GaSbO4 [I41md, No. 109] by hybrid DFT (HSE06) -> theoretical band gap 2.8 eV
Sb2(PO4)2(P2O7) [P-3, No. 147] by hybrid DFT (HSE06) -> theoretical band gap 3.5 eV